Simulation summary

At the r²SCAN+rVV10 level, a rearranged form of fluorinated hexagonal La2O3(0001), with F, after adsorbing 5.0 HF per nm² (1.20 nm² cell) (remark: a rebuilt layer, which a real surface needn't reach) shows a vacuum-level shift ΔE_vac from the unmodified surface, with the slab-interior potential as reference of -0.52 eV.
At the HSE06//r²SCAN+rVV10 level, GaN(0001) with a mixed termination of 75% Ga–NH2 and 25% Ga–NH3, after Br replaces 5.7 × 10¹⁴ NH2 per cm² (1.05 nm^2 surface supercell) (remark: a rebuilt layer, which a real surface needn't reach; the polar slab has an unscreened field) shows a vacuum-level shift ΔE_vac from the unmodified surface, with the slab-interior potential as reference of 1.81 eV.
At the rev-vdW-DF2//r²SCAN+rVV10 level, initially bare 4H-SiC(11-20) slab + 11.2 F nm⁻² (1.07 nm^2 surface supercell) (remark: a rebuilt layer, which a real surface needn't reach; r2SCAN+rVV10 missed its lab check on level shifts) shows a vacuum-level shift ΔE_vac from the unmodified surface, with the slab-interior potential as reference of 1.30 eV.
At the r²SCAN+rVV10 level, diamond(100)-(2×1), with one H on each dimer atom, after replacing 4.0 H per nm² by Br (1.01 nm^2 surface supercell) (remark: this method missed its lab check on level shifts) shows a vacuum-level shift ΔE_vac from the unmodified surface, with the slab-interior potential as reference of 1.51 eV.
According to r²SCAN+rVV10, Ge(111), with one Cl on each top Ge atom, after adsorbing 21.7 O per nm² (1.25 nm² cell) (remark: a rebuilt layer, which a real surface needn't reach; this method missed its lab check on level shifts) has a vacuum-level shift ΔE_vac from the unmodified surface, with the slab-interior potential as reference of -0.38 eV.
At the RPBE//r²SCAN+rVV10 level, the fluorinated anatase TiO2 (101) surface bearing 5.2 terminal F/nm² and 5.2 bridging F/nm², after 5.2 O/nm² were each substituted by 2 F (1.16 nm^2 surface supercell) (remark: a rebuilt layer, which a real surface needn't reach) shows a vacuum-level shift ΔE_vac from the unmodified surface, with the slab-interior potential as reference of 0.02 eV.